First-principles data

PBE gives Sn4S7Se [R3m] (+1.5% [1-100] uniaxial strain) an electron effective mass of 0.44 m0. PET-OMat-S (machine-learned potential) gives Fe2Ni [I4/mmm] a ΔEf of -0.02 eV/atom. GFN1-xTB (tight binding) predicts that TaNbW2Se8 [Pmm2] (+1.6% biaxial strain in the (010) plane, other dimensions held) has a calculated band-gap energy of 0.00 eV. PBE+D3(BJ) gives ZrTiSe4 [P2/m] (+2.4% biaxial strain in the (100) plane) a mean density of states in a window of roughly ±0.2 eV centred on EF of 0.182 states/eV per atom, an E_strained − E_unstrained of 9.492 meV atom⁻¹ and a mean biaxial stress (tension positive) of 2.843 GPa.